Simulation summary

At the PBEsol level, the (001) surface of MoSi2 [Pnma] (8.4 Å film) shows a near-Fermi-level density of states (DOS, window half-width ≈ 0.2 eV) of 0.266 states/eV per atom.
At the PET-OMat-S (machine-learned potential) level, La4NiPdN4 [Cmmm] shows a ΔH_f of -1.20 eV/atom.
At the r2SCAN+D4 level, a neutral F vacancy in CaF4H2 [Fddd] (28-site supercell, all Δμ = 0 relative to the elemental phases) (remark: doubtful: it includes the strain energy of another functional's geometry) shows a ΔE_f of 6.57 eV.
At the BEEF-vdW level, FeCoSn4 [I422] shows a near-Fermi-level density of states (DOS, window half-width ≈ 0.4 eV) of 0.722 states/eV per atom, a spin polarization P close to the Fermi level of -35.12 % and a maximum spin magnetic moment on a single atom of 2.012 μ_B.
According to PBEsol+SOC, a (110)-oriented thorium disulfide surface [Fm-3m] (11.7 Å thin film) has a valence band maximum below the vacuum level of 4.73 eV.
At the AM05 level, Cd substituting for Cu in Mg2IrCuO6 [R3] (1 in 4) shows a near-Fermi-level density of states (DOS, window half-width ≈ 0.4 eV) of 0.586 states/eV per atom.
According to MS-B86bl, Ag3BiTe4 [Pmn2_1] (remark: doubtful: it includes the strain energy of another functional's geometry) has a ΔH_f of -0.02 eV/atom.
According to r2SCAN, AgCl5FFrSn [P1] (remark: doubtful) has a hole conductivity effective mass (directional harmonic mean) of 7.591 m0.